{"formula": "ordered MoS1.75Se0.25", "sg": "Cm", "xc": "r2SCAN+D3(BJ)", "lowest q = 0 optical phonon frequency ν_opt (minus sign if imaginary) [1/cm]": 30.77}
{"formula": "In2ScAlAs4", "sg": "R3m", "case": "at the lattice parameters of In2GaAlAs4", "xc": "r2SCAN", "lowest q = 0 optical phonon frequency ν_opt (minus sign if imaginary) [1/cm]": 23.50}
{"formula": "CrSn4", "sg": "Im-3m", "case": "at the lattice parameters of CrAl4", "xc": "PBEsol", "lowest q = 0 optical phonon frequency ν_opt (minus sign if imaginary) [1/cm]": -78.80}
{"formula": "delafossite silver aluminate", "sg": "R-3m", "case": "at a pressure of 6 GPa", "xc": "r2SCAN", "lowest q = 0 optical phonon frequency ν_opt (minus sign if imaginary) [1/cm]": 92.43, "directionally averaged lattice thermal conductivity κL at room temperature [W/(m·K)]": 59.67, "300 K lattice thermal conductivity (LTC) transverse to the c axis [W/(m·K)]": 63.72, "lattice thermal conductivity in the c direction at room temperature [W/(m·K)]": 51.56, "average κL at room temperature (isotopically pure) [W/(m·K)]": 60.47}
{"formula": "NbMoSi4C6", "sg": "Pmm2", "xc": "r2SCAN", "lowest q = 0 optical phonon frequency ν_opt (minus sign if imaginary) [1/cm]": 68.40}
{"formula": "antiperovskite Sr3SnO", "xc": "N12", "lowest q = 0 optical phonon frequency ν_opt (minus sign if imaginary) [1/cm]": 89.13}
{"formula": "ordered Sr0.5Ca0.5I2", "sg": "P2/m", "xc": "rev-vdW-DF2", "lowest q = 0 optical phonon frequency ν_opt (minus sign if imaginary) [1/cm]": 35.47}
{"formula": "AlB2-type zirconium diboride", "case": "biaxial ε∥ = +1%, (10-10) plane", "xc": "PBEsol", "lowest q = 0 optical phonon frequency ν_opt (minus sign if imaginary) [1/cm]": 443.8}